Computed values

Calculations on Cu5Al [F-43m, cubic] with MACE-MPA-0 (machine-learned potential) yield a GH of 41.07 GPa, a Hill-averaged Young's modulus of 110.1 GPa, an elastic stiffness coefficient c11 of 159.0 GPa, an elastic stiffness coefficient c12 of 92.90 GPa, an elastic stiffness coefficient c44 of 47.48 GPa and a Poisson's ratio from the Hill-averaged bulk and shear moduli of 0.340. With DFT-PBEsol, we obtain for WPt5 [P-62m, hexagonal] (+1% [1-100] uniaxial strain) a lowest optical-branch frequency at the BZ center (negative for an imaginary mode) of 78.35 cm⁻¹. With rVV10, we obtain for InGaSe2 [P3m1, trigonal] (under +4.5% shear between [11-20] and [0001]) an energy difference ΔE with respect to the unstrained lattice of 1.572 meV/atom and a τ of 0.371 GPa. Calculations on CdZn4O5 [C2/m] with DFT (r2SCAN) yield a cell volume per atom of 10.4 Å3/atom.